According to r2SCAN meta-GGA, a neutral gallium interstitial (Ga_{i}) in In2GaAlP4 in P3m1, trigonal (32-atom simulation cell, with respect to the elemental phases) (remark: doubtful: it includes the strain energy of another functional's geometry) has a defect formation energy of 3.06 eV.
According to MACE-MPA-0 (machine-learned potential), a neutral O vacancy (site 1 of 3) in As2O5 in Fdd2 (28-atom cell, O-rich) has a defect formation energy of 0.39 eV.
According to DFT (PBEsol), a neutral Zn vacancy in MgZn3O4 in Pm-3m (32-atom cell, from the pure elements) has a defect formation energy of 3.78 eV.
According to MACE-MPA-0 (machine-learned potential), a neutral missing selenium atom (V_{Se}) (site 2 of 5) in TeSe5 in P1, triclinic (Te-rich limit, 30-atom supercell) (remark: doubtful: it relaxed to a cell whose proportions differ from the given one's by over 8%) has a defect formation energy of 0.66 eV.
According to MACE-MPA-0+D3(BJ) (machine-learned potential), a neutral missing magnesium atom (V_{Mg}) in MgHgSeTe in R3m, rhombohedral (28-atom simulation cell, with respect to the elemental phases) has a defect formation energy of 2.74 eV.
According to MACE-MPA-0 (machine-learned potential), a neutral missing ruthenium atom (V_{Ru}) (next to 4 Al, 3 Nb and 1 Ti) in TiNbRu4Al2 in R-3m, rhombohedral (32-atom simulation cell, with respect to the elemental phases) has a defect formation energy of 2.18 eV.
According to DFT-LDA, a neutral missing selenium atom (V_{Se}) in SrMgSe2 in R-3m, rhombohedral (-1.5% equibiaxial strain in (0001) ∥ cubic {111}, supercell size: 28 atoms, pure elemental reservoirs) (remark: doubtful: it includes the strain energy of another functional's geometry) has a defect formation energy of 4.37 eV.
At the MS2 level, a neutral germanium-on-silicon antisite (Ge_{Si}) (site 7 of 7) in ordered Si0.875Ge0.125 in Cm, monoclinic (Si-rich limit, 32-atom supercell) (remark: doubtful: it includes the strain energy of another functional's geometry) shows a defect formation energy of -0.20 eV.
At the DFT (PBEsol) level, a neutral copper interstitial (Cu_{i}) in Al2Cu in P-3m1, trigonal (Cu-rich limit, 27-atom supercell) (remark: doubtful: it includes the strain energy of another functional's geometry) shows a defect formation energy of 1.03 eV.
At the r2SCAN meta-GGA level, a neutral missing oxygen atom (V_{O}) (next to 1 Ir, 1 Ti and 1 W) in WTiIr2O8 in Immm, orthorhombic (24-atom simulation cell, with respect to the elemental phases) shows a defect formation energy of 3.79 eV.
At the DFT-LDA level, a neutral missing antimony atom (V_{Sb}) in BiSbSe3 in R3m, rhombohedral (35-atom simulation cell, with respect to the elemental phases) (remark: doubtful: it includes the strain energy of another functional's geometry) shows a defect formation energy of 2.40 eV.
According to PW91, a neutral indium interstitial (In_{i}) in wurtzite InAs in P6_3mc, hexagonal (In-rich chemical potentials, 36 atoms per supercell, biaxial ε_∥ = -3% in (0001)) (remark: doubtful: it includes the strain energy of another functional's geometry) has a defect formation energy of 2.50 eV.
At the PET-OMat-S (machine-learned potential) level, a neutral S interstitial in antifluorite Na2S in Fm-3m (48-atom cell, Na-rich) shows a defect formation energy of 4.05 eV.
According to DFT (PBEsol), a neutral Al vacancy (site 3 of 3) in InGa2Al3N6 in Cm (36-atom cell, from the pure elements) has a defect formation energy of 9.41 eV.
According to DFT (PBE), a neutral missing oxygen atom (V_{O}) in stishovite (SiO2) in P4_2/mnm, tetragonal (Si-rich chemical potentials, 24 atoms per supercell, biaxial ε_∥ = -3.6% in (001)) has a defect formation energy of 2.28 eV.
According to DFT-LDA, a neutral missing niobium atom (V_{Nb}) in HfNbCN in R3m, rhombohedral (28-atom simulation cell, with respect to the elemental phases) (remark: doubtful: it includes the strain energy of another functional's geometry) has a defect formation energy of 4.07 eV.
At the DFT (PBEsol) level, a neutral N vacancy (next to 3 Mo and 3 W) in WMo3N4 in P-3m1 (32-atom cell, from the pure elements) shows a defect formation energy of 1.55 eV.
At the vdW-DF2 level, a neutral hydrogen interstitial defect (H_{i}) in 1T'-MoTe2 (Mo-rich limit, 24-atom supercell) (remark: doubtful: it includes the strain energy of another functional's geometry) shows a defect formation energy of 0.89 eV.
At the DFT-LDA level, a neutral N vacancy (site 2 of 2) in BN in P-6m2 (36-atom cell, B-rich) (remark: doubtful: it includes the strain energy of another functional's geometry) shows a defect formation energy of 5.58 eV.
According to PET-OMat-S (machine-learned potential), a neutral missing sulfur atom (V_{S}) (site 2 of 2) in KS in P-62m, hexagonal (S-rich limit, 36-atom supercell) has a defect formation energy of 1.08 eV.
At the DFT (PBE) level, a neutral silicon interstitial (Si_{i}) in ordered Si0.5Ge0.5 in P3m1, trigonal (Si-rich limit, 36-atom supercell) (remark: doubtful) shows a defect formation energy of 2.81 eV.
At the RPBE level, a neutral N interstitial in wurtzite AlN in P63mc (36-atom cell, N-rich) (remark: doubtful: it includes the strain energy of another functional's geometry) shows a defect formation energy of 4.99 eV.
At the SCAN level, a neutral O vacancy (site 2 of 5) in BiSbAs2O10 in P-1 (28-atom cell, from the pure elements) (remark: doubtful: it includes the strain energy of another functional's geometry) shows a defect formation energy of 2.17 eV.
At the PET-OMat-S (machine-learned potential) level, a neutral hydrogen interstitial defect (H_{i}) in Si3Ge2Sn in P3m1, trigonal (24-atom simulation cell, with respect to the elemental phases) shows a defect formation energy of 1.17 eV.